First-principles data

According to LC-ωPBE-D3(BJ)/SMD//B3LYP-D4, the SiH2(OH)-GeH3 + H2SO5 reaction in water (Si–Ge bond oxidation, cluster model of SiGe) (3 further explicit waters, etchant at 1 mol/L, its parts already together, multistep oxidation) (remark: this method missed its lab check; a lower path may exist; ωB97M-V's barriers for Ge and SiGe are far above those from measured etch rates) has a Gibbs energy of activation at 25 °C taken as the largest increase from the reactants or any preceding minimum of 109.2 kJ mol⁻¹ and a log10 of the Eyring rate constant per bond (s⁻¹) at 25 °C and 1 M preassociated etchant of -6.3. At the r²SCAN-D4/SMD//B3LYP-D4 level, Si–Cl cleavage through HF-assisted water attack on SiCl2(OH)-Cl in aqueous solution (3 further explicit waters, etchant at 1 mol/L, associative path) (remark: this method missed its lab check; another of the molecules may react from a side branch more easily) shows a Gibbs energy of activation at 25 °C taken as the largest increase from the reactants or any preceding minimum of 43.7 kJ mol⁻¹ and a per-bond log10 TST rate (rate in s⁻¹) for 1 M etchant at T = 25 °C of 5.1.